DFT results

clean Mo(110), reaction MoCp2H2 → MoH(C5H5)2* + H* (MoCp2H2 = bis(cyclopentadienyl)dihydridomolybdenum) at a full inhibitor layer of butanethiol (bound by BuSH → C4H9S* + ½ H2; 5.9 per nm²), 1.54 nm² slab cell, gas phase at 10 Pa / transition-state theory on r2SCAN+rVV10 (remark: not checked against measurements; from a constrained structure, not a true saddle; the inhibitors move aside, over an unknown barrier; the top may be a constrained point on the way into the layer; with estimated vibrations) / Arrhenius activation energy of the reaction from the adsorbed state (250 °C): 3.71 eV / log10 of the prefactor of the reaction from the adsorbed state in s⁻¹ (250 °C): 12.1 / log10 of the rate constant of the reaction from the adsorbed state in s⁻¹ (250 °C): -23.7 / log10 of the reaction probability per collision (250 °C): -37.9
N substituting for O in a TiN(001)/monoclinic HfO2(010)/TiN(001) stack carrying 3.7 extra O atoms per nm², N = 9.4×10¹³ cm⁻², m-HfO2 site coordinated to 3 Hf, 10.0 Å from the electrode's outermost plane at interface 1 / DFT-HSE06 (remark: one site in one model) / charge state at the electrode's Fermi level: -1 e / number of Bader electrons that the electrode gains from the defect: -0.44 / length of the N atom's shortest bond, to Hf: 1.98 Å / Bader charge of the N atom: -1.70 e
alpha-Al2O3, interstitial carbon, q = +2 / DFT-r2SCAN (remark: such values missed their lab check, which had only other elements; metastable, as the same atoms form a lower defect) / initial-state Al 2p binding-energy shift from the perfect crystal (one atom 2.0 Å from the defect's centre): 0.47 eV / initial-state Al 2p binding-energy shift from the perfect crystal (mean over 2 atoms 2.4 Å from the defect's centre, the lower in value of 2 sorts there): 0.99 eV / initial-state Al 2p binding-energy shift from the perfect crystal (one atom 2.4 Å from the defect's centre, the higher in value of 2 sorts there): 1.21 eV / initial-state Al 2p binding-energy shift from the perfect crystal (one atom 2.9 Å from the defect's centre, the lower in value of 2 sorts there): 0.88 eV / initial-state Al 2p binding-energy shift from the perfect crystal (one atom 2.9 Å from the defect's centre, the higher in value of 2 sorts there): 0.96 eV
Ge(100)-(2×1), with one H on each dimer atom, etch step (*Ge)2(*GeH)GeH + HF(g) + HF(g) → (*Ge)2(*GeH)GeF + HF(g) + H2(g) (HF replacing H, with a second HF as the proton's relay), 1.28 nm² cell / r2SCAN+rVV10 / length of the new Ge-F bond in the product: 1.77 Å
C2 on Ru(0001) with 7.9 preadsorbed O atoms per nm², in-plane cell area 1.02 nm² / RPBE//rev-vdW-DF2 (remark: the same calculation in rev-vdW-DF2 missed its lab check on clean surfaces; the layer rearranges into a higher form than its reference, and a lower one may exist) / formation energy (against CH4(g) and H2(g)): 4.84 eV / change in adsorption energy from the clean surface (positive if weaker): 1.25 eV
wurtzite AlN with Sc on 25% of the cation sites, (0001) film at +1% biaxial strain, one quasi-random Al36Sc12N48 cell / DFT (LDA) (remark: not checked against measurements) / lattice constant a: 3.235 Å / lattice constant c: 4.878 Å
adsorbate-free CoSi2(111) cut to expose an intact Si-Co-Si sandwich layer, N atom (bonded to N) of intact adsorbed N2, adsorbate coverage of 0.91 per nm² / PBEsol ΔSCF on r2SCAN+rVV10 geometries (remark: not checked against measurements) / core-level N 1s binding-energy shift (relative to N bonded to N in gaseous N2, after adding the adsorbate-free surface's work function): -5.88 eV
process e⁻ + CF3OCF=CF2 → CF3OCFCF⁻ + F (DEA, gas phase), parent molecule: perfluoro(methyl vinyl ether) / CCSD(T)//ωB97X-D3(BJ) (remark: not checked against measurements) / thermochemical threshold energy at 0 K: 2.76 eV
amorphous In-Ga-Zn-O (In:Ga:Zn = 2:1:3), In atom (neighbours O at 2.03, 2.17, 2.20 and 2.27 Å; nearest metal Zn at 2.78 Å; 1.98 Å from the defect) with the most spin in its sphere at an O vacancy (charge +1; the missing O was bonded to 1 In and 2 Zn; nearest metals Zn at 1.6 Å, In at 2.0 Å, Zn at 2.5 Å, Zn at 3.3 Å and Zn at 3.4 Å) / LAK on r2SCAN geometries (remark: a learned potential made the glass; the structure isn't a minimum in HSE06; it may ionize in a larger cell; this form is never the stable one in HSE06) / net s spin on the atom (in its PAW sphere): 0.077 electrons / net p spin on the atom (in its PAW sphere): 0.059 electrons / net d spin on the atom (in its PAW sphere): 0.014 electrons
amorphous Ga-Zn oxide (Ga:Zn = 1:1), nearest metal to an H on metal at interstitial H (charge -1) / r2SCAN ΔSCF (remark: not checked against measurements; a learned potential made the glass; some sites include a lasting rearrangement of the glass; most sites probably have a lower form) / scatter (1σ) of the core-level Zn 2p binding-energy shift (over 6 sites where that is Zn): 0.33 eV
gaseous SCl3⁻, singlet, anion of: sulfur trichloride / ωB97X-D3(BJ) / shortest S-Cl distance (center to ligand): 2.031 Å / longest S-Cl distance (center to ligand): 2.321 Å / smallest Cl-S-Cl angle: 93 degrees / largest Cl-S-Cl angle: 175 degrees
GaInO4Zn [P2/m, No. 10], vacancy–tin complex (V_O–Sn_Ga), cation-ordered structure, O site coordinated by 1 Ga + 3 In, average distance 2.15 Å, total magnetic moment 0 μB for q = +3 and 1 μB for q = +2, metastable configuration for q = +2 / DFT-HSE06 (remark: one charge is never the lowest (negative U); the pair isn't bound at some charges; from an extrapolated curve; such values missed their lab check) / relaxation energy (charge +2, from the geometry of charge +3): 1.19 eV
the aqueous cleavage of the Si-Sb bond of SiH2(OH)-SbH2 (a cluster model of antimony-doped silicon) by water, 3 further explicit waters, in pure water, direct path with no adduct / LC-ωPBE-D3(BJ)/SMD//B3LYP-D4 (remark: this method missed its lab check; the change with temperature is unreliable) / log10 of the Eyring rate per bond in s⁻¹ (80 °C, in pure water): 1.9 / log10 of the Eyring rate per bond in s⁻¹ (160 °C, in pure water): 2.6
ILa [P6_3/mmc, No. 194], structure optimized with r2SCAN / DFT-r2SCAN (remark: the structure isn't fully relaxed; without dispersion, so weakly bound layers or chains may lie too far apart) / ballistic conductance per area (across the (0001) plane): 0.117 ×10¹⁵ S/m² / ballistic conductance per area (across the (10-10) plane): 0.256 ×10¹⁵ S/m² / ballistic conductance per area (across the (11-20) plane): 0.260 ×10¹⁵ S/m² / ballistic conductance per area (across the (10-11) plane): 0.245 ×10¹⁵ S/m²
beta-N4Si3, carbon–carbon complex (C_Si–C_Si), charge +1, spin 1/2, about Cs symmetry, nucleus: N with 3 Si at 1.73 to 1.74 Å, 2.79 Å from the atom with the most spin, mean of 2 alike / DD-PBE0 on HSE06 geometries / isotropic ¹⁴N hyperfine coupling a: 4.35 MHz / axial ¹⁴N hyperfine coupling b (A∥ = a + 2b): 2.72 MHz / quadrupole coupling eQVzz/h of ¹⁴N: -2.04 MHz / net spin on the atom (in its Voronoi cell): 0.045 electrons
TiN [Fm-3m], O trapped at a vacancy of Ti / r2SCAN+rVV10 on rescaled r2SCAN geometries (remark: not checked against measurements) / log10 of the vacancies per host atom needed to trap half of the O (100 °C): -12.5 / log10 of the vacancies per host atom needed to trap half of the O (400 °C): -7.4 / log10 of the vacancies per host atom needed to trap half of the O (800 °C): -5.1